Simulation summary

Calculations on the transition state for the gas-phase silylation reaction HfI4 + SiHCl3 → Hf(SiCl3)I3 + HI (singlet pathway) with ωB97X-D3(BJ) yield a forming H–I bond length of 1.70 Å and a BO_Mayer(H–I) of the forming bond of 0.70.

With ωB97X-D3(BJ), we obtain for the reactant complex of the gas-phase protolysis MoI4 + HCOOH → Mo(HCOO)I3 + HI (triplet) a separation of the hydrogen and iodine atoms between which the reaction forms a bond of 2.61 Å and a H–I Mayer BO (bond made in the reaction) of 0.09.

Calculations on the addition channel of the gas-phase CrO2Cl2 + HI reaction leading to CrO(OH)Cl2I with ωB97X-D3(BJ) (remark: hybrids probably favor this open-shell state too much) yield a d(H–I) of the broken bond in the product of 4.61 Å, a product Mayer bond order for the broken hydrogen–iodine bond of 0.00, an interatomic distance R(Cr-I) of the newly created bond in the product of 2.61 Å, a Cr-I Mayer BO (bond formed, product) of 0.76, an interatomic distance R(H-O) of the newly created bond in the product of 0.97 Å and a H-O Mayer BO (bond formed, product) of 0.92.